Calculated properties

[r2SCAN meta-GGA] Hf3TiN2 [Amm2], neutral N vacancy (next to 4 Hf and 2 Ti), 24-atom cell: average outward displacement of the defect's nearest neighbors = 0.041 angstrom, largest displacement of a host atom = 0.111 angstrom
[DFT (PBEsol)] Co5 Ru1 Ta2 [Cmmm], nickel atom occupying a ruthenium lattice site (Ni_Ru), 1/4 substitution: substitution energy = -0.36 eV
[r2SCAN+D3(BJ)] O3 Sn1 Sr1 [Imma], silicon atom occupying an oxygen lattice site (Si_O) (3-fold site), 1/18 substitution: substitution energy = 8.71 eV
[HSE06 hybrid DFT] Al5 Rh2 [P63/mmc], tungsten atom occupying a rhodium lattice site (W_Rh) (12-fold site), 1/8 substitution (remark: doubtful: it includes the strain energy of another functional's geometry): substitution energy = 3.76 eV
[r2SCAN+rVV10] Mo3 S4 Te4 V1 [Imm2], neutral sulfur vacancy defect (Va_S) (next to 3 Mo), 24-atom supercell, referenced to the pure elements (remark: doubtful: it includes the strain energy of another functional's geometry): ΔE_f = 3.83 eV
[DFT-LDA] Li1 O1 Rb1(100) [Pnma], 9.7 Å thick film: E_vac − E_CBM = 1.58 eV
[r2SCAN meta-GGA] C5 Ti3 W1 Zr1 [R3m], niobium atom occupying a zirconium lattice site (Nb_Zr), 1/4 substitution: length of lattice vector a = 3.108 angstrom, c-axis lattice parameter = 38.16 angstrom, average distance from the dopant site to its 6 nearest neighbors = 2.239 angstrom, relative change in volume per atom = -0.835 %
[vdW-DF-C09] Hf3 S2 Se6 Ta1 [P2/m], neutral hafnium vacancy defect (Vac_Hf) (next to 4 S and 2 Se), 36 atoms/cell (remark: doubtful: the cell, or its vacuum, may be too small for this result): density of states within about 0.4 eV of the Fermi energy = 0.189 states/eV per atom